Calculated properties

With r²SCAN, we obtain for an excess Nb atom in non-crystalline Ru46W28N26 (relaxation started from the biggest holes in the network, averaged over sites) (remark: a learned potential made the glass) a Bader charge of Nb at its equilibrium site of 1.63 e, a Bader volume of Nb at its equilibrium site of 12.0 Å^3, a local magnetic moment of Nb in the relaxed position of 0 Bohr magnetons and an equilibrium distance between Nb and the closest atom of 2.06 Å.

Calculations on an extra Nb atom in amorphous W36Si14N50 (relaxed from the largest voids, mean over sites) with r²SCAN (remark: a learned potential made the glass) yield a Nb Bader charge in the transition state for the lowest-barrier migration hop of 1.76 e, a QTAIM atomic volume of Nb at the saddle point of the hop with the smallest migration barrier of 13.8 Å^3, a magnetic moment of Nb at the saddle point of the lowest-barrier hop of 0.2 Bohr magnetons and a first-neighbor distance of Nb at the saddle of the hop with the lowest activation energy of 1.99 Å.